Simulation summary

| formula | symmetry | system | method | result |
|---|---|---|---|---|
| Pt5CuSi (platinum copper silicide) | P4/mmm, No. 123 | on the lattice of Pt5AgSi | HSE06 | mean density of states in a window of roughly ±0.2 eV centred on E_F 0.592 states/eV per atom; Voigt–Reuss–Hill shear modulus 61.77 GPa; VRH Young's modulus 166.3 GPa; stiffness matrix element C11 249.0 GPa; stiffness matrix element C12 167.6 GPa; stiffness matrix element C13 139.8 GPa |
| WTaS4 (tungsten tantalum sulfide) | P-6m2, No. 187 | - | r2SCAN+D3(BJ) | mean density of states in a window of roughly ±0.2 eV centred on E_F 0.388 states/eV per atom; Voigt–Reuss–Hill shear modulus 36.98 GPa; VRH Young's modulus 92.20 GPa; stiffness matrix element C11 229.7 GPa; stiffness matrix element C12 66.59 GPa; stiffness matrix element C13 8.34 GPa |
| NbRh2Zn | I4/mmm | - | LDA | mean density of states in a window of roughly ±0.2 eV centred on E_F 0.378 states/eV per atom; avg. Fermi velocity v_F 5.561 10⁵ m/s |
| Cd-Ni-Pt compound Cd6Ni2Pt | P-3m1, No. 164 | - | r2SCAN | mean density of states in a window of roughly ±0.2 eV centred on E_F 0.455 states/eV per atom |
| Hf3Ta3Si4 (hafnium tantalum silicide) | Amm2, No. 38 | - | BLYP | mean density of states in a window of roughly ±0.2 eV centred on E_F 0.317 states/eV per atom |
| CaFeIrGe2 | I-4m2 | +0.75% biaxial strain in the (100) plane | HSE06 | mean density of states in a window of roughly ±0.2 eV centred on E_F 0.288 states/eV per atom; spin polarisation near the Fermi level 17.94 %; largest local magnetic moment (spin contribution) 3.213 Bohr magnetons |
| PbSnZn2S4 (lead tin zinc sulfide) | R3m, No. 160 | - | LDA | mean density of states in a window of roughly ±0.2 eV centred on E_F 0.074 states/eV per atom |
| Zr2Hf2C3N | R-3m, No. 166 | on the lattice of Zr2Ti2C3N | SCAN+rVV10 | mean density of states in a window of roughly ±0.2 eV centred on E_F 0.138 states/eV per atom |